Computed values

Compound, Space group, System, Theory, Remark, Result
monoclinic HfO2, P21/c, "Nb on Hf's site next to S on O's site, charge -1, spin 1, on the O site with 3 Hf at a mean 2.08 Å, about C1 symmetry, nucleus: O with 2 Hf at 2.02 to 2.05 Å and 1 Nb at 2.16 Å, 2.16 Å from the atom with the most spin", DD-PBE0 on HSE06 geometries, "the sign means little, as η is near 1", ¹⁷O C_Q -1.85 MHz
HZO, Pc, "manganese substituting for hafnium (Mn_Hf), polar orthorhombic phase, Hf and Zr in alternate (001) planes, charge 0, spin 3/2, about C1 symmetry, nucleus: O with 1 Mn at 2.00 Å, 1 Hf at 2.13 Å and 2 Zr at 2.13 to 2.31 Å, 2.0 Å from the atom with the most spin", r2SCAN on HSE06 geometries, -, ¹⁷O C_Q -2.74 MHz; site spin magnetisation (Voronoi-cell integration) -0.021 electrons
alpha-alumina, R-3c, "magnesium substituting for aluminum adjacent to yttrium substituting for aluminum (Mg_Al–Y_Al), charge +2, spin 3/2, about C1 symmetry, nucleus: O with 4 Al at 1.88 to 2.06 Å, 2.43 Å from the atom with the most spin", r2SCAN on HSE06 geometries, -, ¹⁷O C_Q -1.79 MHz; site spin magnetisation (Voronoi-cell integration) 0.204 electrons
magnesium oxide, Fm-3m, "niobium substituting for magnesium (Nb_Mg), charge 0, spin 3/2, about Oh symmetry, nucleus: O with 5 Mg at 2.02 to 2.12 Å and 1 Nb at 2.21 Å, 2.21 Å from the atom with the most spin, mean of 6 alike", r2SCAN on HSE06 geometries, -, ¹⁷O C_Q -0.60 MHz; site spin magnetisation (Voronoi-cell integration) 0.105 electrons
zircon-type hafnium silicate, -, "boron substituting for silicon adjacent to a silicon antisite on the hafnium site (B_Si–Si_Hf), charge 0, spin 1/2, about C1 symmetry, nucleus: O with 2 Si at 1.67 to 1.86 Å and 1 Hf at 2.24 Å, 2.48 Å from the atom with the most spin", r2SCAN on HSE06 geometries, "a lower, rearranged state exists", ¹⁷O C_Q 4.15 MHz; site spin magnetisation (Voronoi-cell integration) 0.041 electrons
m-zirconia, -, "fluorine substituting for oxygen adjacent to gallium substituting for zirconium (F_O–Ga_Zr), charge +1, spin 1/2, on the O site with 3 Zr at a mean 2.09 Å, about C1 symmetry, nucleus: O with 1 Ga at 1.90 Å and 2 Zr at 2.10 to 2.15 Å, 2.67 Å from the atom with the most spin", r2SCAN on HSE06 geometries, "a lower, rearranged state exists", ¹⁷O C_Q -2.98 MHz; site spin magnetisation (Voronoi-cell integration) 0.055 electrons
bixbyite yttrium oxide, -, "zinc substituting for yttrium (Zn_Y), charge -2, spin 1/2, on the Y site with 6 O at a mean 2.28 Å, about C1 symmetry, nucleus: O with 1 Zn at 2.07 Å and 3 Y at 2.23 to 2.30 Å, 2.07 Å from the atom with the most spin", r2SCAN on HSE06 geometries, this charge is never the stable one, ¹⁷O C_Q -3.11 MHz; site spin magnetisation (Voronoi-cell integration) 0.082 electrons
rutile titanium dioxide, P42/mnm, "aluminum substituting for titanium adjacent to hydrogen in an interstitial position (Al_Ti–H_i), charge +1, spin 1/2, about C1 symmetry, nucleus: O with 3 Ti at 1.90 to 2.12 Å, 2.73 Å from the atom with the most spin", PBEsol on HSE06 geometries, "the sign means little, as η is near 1", ¹⁷O C_Q -1.14 MHz
alpha-quartz SiO2, P3221, "C on O's site next to S on O's site, charge +1, spin 1/2, about C1 symmetry, nucleus: O with 2 Si at 1.60 to 1.62 Å, 2.73 Å from the atom with the most spin", r2SCAN on HSE06 geometries, -, ¹⁷O C_Q -4.96 MHz; site spin magnetisation (Voronoi-cell integration) 0.022 electrons
zircon-type ZrSiO4, -, "lanthanum substituting for zirconium adjacent to the oxygen vacancy (La_Zr–V_O), charge 0, spin 1/2, about Cs symmetry, nucleus: O with 1 Si at 1.61 Å and 2 Zr at 2.15 to 2.31 Å, 1.61 Å from the atom with the most spin, mean of 2 alike", r2SCAN on HSE06 geometries, this charge is never the stable one, ¹⁷O C_Q -2.83 MHz; site spin magnetisation (Voronoi-cell integration) 0.059 electrons